Computed values

acetylacetone (enol) adsorbed on zinc-blende ZnS(110), with one H2S for each top Zn, a third of them split into SH and H, adsorbed as the whole molecule, 0.82 per square nanometre; rev-vdW-DF2//r2SCAN+rVV10 (remark: not checked against measurements); adsorption energy (negative if bound): -0.55 eV
Si(OEt)4 adsorbed on a free monolayer of WSe2, coverage 0.66 per nm², intact; RPBE-D3//r2SCAN+rVV10 (remark: not checked against measurements); adsorption energy (negative if bound): -0.83 eV
H$_2$O adsorbed on the (0001) surface of ruthenium precovered with 1.3 dmbd per nm², 1.59 nm² cell, dmbd: 2,3-dimethylbutadiene; optB88-vdW//rev-vdW-DF2 (remark: the same calculation in rev-vdW-DF2 missed its lab check on clean surfaces); adsorption energy (negative if bound): -0.58 eV
SiH$_3$N(CH$_3$)$_2$* on CO-precovered Si-terminated t-MoSi$_2$(112) (8.1 CO per nm²), slab area 1.24 × 10⁻¹⁴ cm² per cell; RPBE//rev-vdW-DF2 (remark: the same calculation in rev-vdW-DF2 missed its lab check on clean surfaces; the surface itself rearranges; the layer rearranges into a lower form than its reference; the layer has a lower arrangement that the search missed; may include a further rebuilding of the surface); adsorption energy (negative if bound): 0.24 eV